ordered Sn$_{0.5}$Ge$_{0.25}$Si$_{0.25}$ (space group P-6m2, No. 187) by r²SCAN => D(E) averaged from about 0.4 eV below to about 0.4 eV above E$_F$ 0.044 states/eV per atom
Ta$_5$NbN$_3$ (space group R3, No. 146) by SCAN+rVV10 => D(E) averaged from about 0.4 eV below to about 0.4 eV above E$_F$ 0.409 states/eV per atom
Sc$_2$CoSiGe (space group C2/m, No. 12) by vdW-DF3-opt2 => D(E) averaged from about 0.4 eV below to about 0.4 eV above E$_F$ 0.654 states/eV per atom
CoPd$_3$ (space group P4/mmm, No. 123), zinc-on-palladium substitution ($\mathrm{Zn_{Pd}}$) (next to 12 Pd), 1 in every 24 substituted by HSE06 => D(E) averaged from about 0.4 eV below to about 0.4 eV above E$_F$ 0.331 states/eV per atom, DOS spin polarization near E$_F$ -30.02 %, maximum atom-resolved spin moment 2.450 μB
Nb$_8$C$_3$N$_5$ (space group Amm2, No. 38) by GGA-PBEsol => D(E) averaged from about 0.4 eV below to about 0.4 eV above E$_F$ 0.434 states/eV per atom
Ni$_8$In$_2$P (space group P4/mmm, No. 123) by HSE06 => D(E) averaged from about 0.4 eV below to about 0.4 eV above E$_F$ 0.365 states/eV per atom
Y2NiSi3 (space group P6/mmm) by HSE06 => D(E) averaged from about 0.4 eV below to about 0.4 eV above E$_F$ 0.300 states/eV per atom
Hf$_2$Co$_3$Si$_4$ (space group P2$_1$/c, No. 14), neutral hafnium-site vacancy ($\mathrm{V_{Hf}}$), 36-site supercell by r²SCAN => D(E) averaged from about 0.4 eV below to about 0.4 eV above E$_F$ 0.476 states/eV per atom
CaSn$_2$Bi$_2$ (space group Cmcm, No. 63), neutral tin-site vacancy ($\mathrm{V_{Sn}}$) (site 1 of 2), 30-site supercell by HSE12s => D(E) averaged from about 0.4 eV below to about 0.4 eV above E$_F$ 0.419 states/eV per atom
Co$_2$Al$_3$ (space group I4/mmm, No. 139), manganese-on-cobalt substitution ($\mathrm{Mn_{Co}}$), 1 in every 10 substituted by HSE06 => D(E) averaged from about 0.4 eV below to about 0.4 eV above E$_F$ 0.194 states/eV per atom, DOS spin polarization near E$_F$ 23.00 %, total spin moment per cell 9.721 μB, maximum atom-resolved spin moment 3.517 μB
TaW3SSe7 (space group Cm) by optB88-vdW (remark: doubtful: a reported test of magnetic order or of stability may not show what is said of it) => D(E) averaged from about 0.4 eV below to about 0.4 eV above E$_F$ 0.286 states/eV per atom
Al$_3$BN$_2$P$_2$ (space group P3m1, No. 156), neutral interstitial oxygen atom ($\mathrm{O_{i}}$), 32-site supercell by r²SCAN => D(E) averaged from about 0.4 eV below to about 0.4 eV above E$_F$ 0.073 states/eV per atom
TaNiSi (space group Pnma, No. 62) by GGA-PBEsol => D(E) averaged from about 0.4 eV below to about 0.4 eV above E$_F$ 0.563 states/eV per atom
MgY$_2$Pt$_3$Ge$_4$ (space group P-4m2, No. 115) by r²SCAN => D(E) averaged from about 0.4 eV below to about 0.4 eV above E$_F$ 0.315 states/eV per atom
Mn$_2$Al (space group I4/mmm, No. 139), magnesium-on-manganese substitution ($\mathrm{Mg_{Mn}}$), 1 in every 18 substituted by LDA (remark: doubtful: the average over energy may be far from the value at the Fermi level itself, and can even change the other way) => D(E) averaged from about 0.4 eV below to about 0.4 eV above E$_F$ 0.907 states/eV per atom
Sr$_3$Ag$_2$Zn$_2$P$_4$ (space group P-3m1, No. 164), silicon-on-phosphorus substitution ($\mathrm{Si_{P}}$) (4-fold site), 1 in every 16 substituted by GGA-PBEsol => D(E) averaged from about 0.4 eV below to about 0.4 eV above E$_F$ 0.095 states/eV per atom